When a Zn atom (bonded to 4 O; 3.85 Å from the defect) at interstitial H (charge -1; as a hydroxyl; nearest metals Zn at 2.3 Å, Zn at 2.4 Å, Zn at 2.5 Å, In at 2.9 Å and Zn at 2.9 Å) in amorphous mixed oxide of indium, gallium and zinc in the atomic proportions 5:1:6 is calculated with DFT (r2SCAN) (remark: not checked against measurements; a learned potential made the glass; it may ionize in a larger cell; metals trap two of the electrons, and in HSE06 such forms are almost never as stable as charge +1; includes a lasting rearrangement of the glass; without the cell's charged background, about 0.2 eV higher per unit of positive charge; with the core hole its sign may differ), the initial-state Zn 1s binding-energy shift (relative to its element's mean in the defect-free film) is 0.02 eV and the initial-state Zn 1s binding-energy shift (relative to the same atom without the defect) is -0.04 eV. We ran DFT (r2SCAN) on a Zn atom (with a share of the trapped electrons; neighbours O at 1.86, 1.99 and 2.01 Å; nearest metal In at 2.66 Å; 5.62 Å from the defect) at interstitial H (charge -1; as a hydroxyl; nearest metals In at 2.5 Å, In at 2.7 Å, In at 2.8 Å, In at 2.8 Å and In at 3.1 Å) in amorphous In-Zn-O with In:Zn = 1:1 (remark: not checked against measurements; a learned potential made the glass; it may ionize in a larger cell; metals trap two of the electrons, and in HSE06 such forms are almost never as stable as charge +1; without the cell's charged background, about 0.2 eV higher per unit of positive charge; with the core hole its sign may differ) and found that its initial-state Zn 1s binding-energy shift (relative to its element's mean in the defect-free film) is 0.72 eV and its initial-state Zn 1s binding-energy shift (relative to the same atom without the defect) is 0.62 eV. When a Zn atom (bonded to 4 O; 3.98 Å from the defect) at an O vacancy (charge 0; the missing O was bonded to 5 Zn; nearest metals Zn at 1.9 Å, Zn at 2.0 Å, Zn at 2.1 Å, Zn at 2.4 Å and Zn at 2.6 Å) in amorphous Ga-Zn-O with Ga:Zn = 1:5 is calculated with DFT (r2SCAN) (remark: not checked against measurements; a learned potential made the glass; with the core hole its sign may differ), the initial-state Zn 1s binding-energy shift (relative to its element's mean in the defect-free film) is 0.23 eV and the initial-state Zn 1s binding-energy shift (relative to the same atom without the defect) is 0.36 eV. When a Zn atom (bonded to 5 O; 3.78 Å from the defect) at two interstitial H from a split H2 (charge 0; as one H on metal and a hydroxyl; the metals nearest to either H are Zn at 1.7 Å, Zn at 2.0 Å, In at 2.5 Å, In at 2.6 Å and In at 2.6 Å) in amorphous In-Ga-Zn oxide (In:Ga:Zn = 5:1:3) is calculated with DFT (r2SCAN) (remark: not checked against measurements; a learned potential made the glass; with the core hole its sign may differ), the initial-state Zn 1s binding-energy shift (relative to its element's mean in the defect-free film) is -0.28 eV and the initial-state Zn 1s binding-energy shift (relative to the same atom without the defect) is -0.13 eV. When a Zn atom (bonded to 4 O; 3.41 Å from the defect) at an O vacancy (charge 0; the missing O was bonded to 3 Ga; nearest metals Ga at 1.6 Å, Ga at 1.7 Å, Ga at 2.4 Å, Zn at 3.0 Å and Zn at 3.4 Å) in amorphous Ga-Zn-O with Ga:Zn = 1:1 is calculated with DFT (r2SCAN) (remark: not checked against measurements; a learned potential made the glass; with the core hole its sign may differ), the initial-state Zn 1s binding-energy shift (relative to its element's mean in the defect-free film) is 0.30 eV and the initial-state Zn 1s binding-energy shift (relative to the same atom without the defect) is 0.27 eV. We ran DFT (r2SCAN) on a Zn atom (bonded to 5 O; to 4 O without the defect; 2.23 Å from the defect) at interstitial H (charge -1; as a hydroxyl; nearest metals Zn at 2.2 Å, In at 2.4 Å, Zn at 2.4 Å, Zn at 2.7 Å and Zn at 3.0 Å) in amorphous In-Ga-Zn oxide (In:Ga:Zn = 1:1:2) (remark: not checked against measurements; a learned potential made the glass; it may ionize in a larger cell; metals trap two of the electrons, and in HSE06 such forms are almost never as stable as charge +1; without the cell's charged background, about 0.2 eV higher per unit of positive charge; with the core hole its sign may differ) and found that its initial-state Zn 1s binding-energy shift (relative to its element's mean in the defect-free film) is -0.37 eV and its initial-state Zn 1s binding-energy shift (relative to the same atom without the defect) is -0.35 eV. We ran DFT (r2SCAN) on a Zn atom (bonded to 4 O; 2.29 Å from the defect) at an O vacancy holding one H (charge +1; as H on metal; the missing O was bonded to 2 In and 2 Zn; nearest metals Zn at 1.5 Å, In at 2.2 Å, In at 2.3 Å, Zn at 2.3 Å and Zn at 3.4 Å) in amorphous mixed oxide of indium, gallium and zinc in the atomic proportions 3:1:1 (remark: not checked against measurements; a learned potential made the glass; without the cell's charged background, about 0.2 eV higher per unit of positive charge; with the core hole its sign may differ) and found that its initial-state Zn 1s binding-energy shift (relative to its element's mean in the defect-free film) is 0.15 eV and its initial-state Zn 1s binding-energy shift (relative to the same atom without the defect) is -0.17 eV. When a Zn atom (bonded to 4 O; 3.64 Å from the defect) at an O vacancy (charge 0; the missing O was bonded to 1 Ga and 3 Zn; nearest metals Ga at 1.6 Å, Zn at 1.7 Å, Zn at 1.9 Å, Zn at 2.4 Å and Zn at 3.4 Å) in amorphous In-Ga-Zn oxide (In:Ga:Zn = 2:1:3) is calculated with DFT (r2SCAN) (remark: not checked against measurements; a learned potential made the glass; with the core hole its sign may differ), the initial-state Zn 1s binding-energy shift (relative to its element's mean in the defect-free film) is 0.29 eV and the initial-state Zn 1s binding-energy shift (relative to the same atom without the defect) is 0.03 eV. When a Zn atom (bonded to 4 O; 2.77 Å from the defect) at interstitial H (charge -1; as a hydroxyl; nearest metals Zn at 2.4 Å, In at 2.6 Å, In at 2.7 Å, Zn at 2.8 Å and In at 2.9 Å) in amorphous In-Zn-O with In:Zn = 2:1 is calculated with DFT (r2SCAN) (remark: not checked against measurements; a learned potential made the glass; it may ionize in a larger cell; metals trap two of the electrons, and in HSE06 such forms are almost never as stable as charge +1; includes a lasting rearrangement of the glass; without the cell's charged background, about 0.2 eV higher per unit of positive charge; with the core hole its sign may differ), the initial-state Zn 1s binding-energy shift (relative to its element's mean in the defect-free film) is 0.27 eV and the initial-state Zn 1s binding-energy shift (relative to the same atom without the defect) is 0.26 eV. When a Zn atom (bonded to 4 O; 3.27 Å from the defect) at an O vacancy (charge +2; the missing O was bonded to 2 Ga and 1 Zn; nearest metals Zn at 2.4 Å, Ga at 2.5 Å, Ga at 2.8 Å, Ga at 2.9 Å and Zn at 3.3 Å) in amorphous Ga-Zn-O with Ga:Zn = 2:1 is calculated with DFT (r2SCAN) (remark: not checked against measurements; a learned potential made the glass; without the cell's charged background, about 0.2 eV higher per unit of positive charge; with the core hole its sign may differ), the initial-state Zn 1s binding-energy shift (relative to its element's mean in the defect-free film) is -0.36 eV and the initial-state Zn 1s binding-energy shift (relative to the same atom without the defect) is -0.09 eV. When a Zn atom (bonded to 4 O; 3.37 Å from the defect) at an O vacancy holding one H (charge +1; as H on metal; the missing O was bonded to 3 In and 1 Zn; nearest metals In at 2.0 Å, Zn at 2.0 Å, In at 2.3 Å, In at 2.4 Å and Ga at 3.2 Å) in amorphous mixed oxide of indium, gallium and zinc in the atomic proportions 2:1:1 is calculated with DFT (r2SCAN) (remark: not checked against measurements; a learned potential made the glass; without the cell's charged background, about 0.2 eV higher per unit of positive charge; with the core hole its sign may differ), the initial-state Zn 1s binding-energy shift (relative to its element's mean in the defect-free film) is -0.17 eV and the initial-state Zn 1s binding-energy shift (relative to the same atom without the defect) is 0.09 eV. When a Zn atom (bonded to 4 O; to 5 O without the defect; 3.49 Å from the defect) at an O vacancy (charge 0; the missing O was bonded to 1 In, 1 Ga and 1 Zn; nearest metals In at 1.3 Å, Ga at 1.7 Å, Zn at 3.2 Å, In at 3.4 Å and Zn at 3.5 Å) in amorphous mixed oxide of indium, gallium and zinc in the atomic proportions 1:2:1 is calculated with DFT (r2SCAN) (remark: not checked against measurements; a learned potential made the glass; includes a lasting rearrangement of the glass; with the core hole its sign may differ), the initial-state Zn 1s binding-energy shift (relative to its element's mean in the defect-free film) is 0.17 eV and the initial-state Zn 1s binding-energy shift (relative to the same atom without the defect) is 0.21 eV.